Calculations on a Zn atom (bonded to 4 O; 3.33 Å from the defect) at an O vacancy (charge +2; the missing O was bonded to 1 Ga and 2 Zn; nearest metals Zn at 1.9 Å, Zn at 2.0 Å, Ga at 2.2 Å, Zn at 3.3 Å and Ga at 3.5 Å) in amorphous InGaZnO4 of low density (5.24 g/cm³) with r²SCAN (remark: such values missed their lab check; a learned potential made the glass) yield a quadrupole coupling C_Q of ⁶⁷Zn of -19.1 MHz and a field-gradient asymmetry η of 0.86.